Compound; Space group; System; Method; Remark; Result
Ge2 Na2 O7 Zr1; P-1, #2; N_{O} defect (site 4 of 7), 1 in 14; SevenNet-l3i5 (machine-learned potential); -; ΔE_sub 4.99 eV
ZnS; P3m1; As substituting for Zn (site 1 of 8), 1 in 24; HSE06 hybrid DFT; doubtful: the run may have ended in a false, metastable or unconverged electronic or spin state; calculated HOMO-LUMO gap 0.496 eV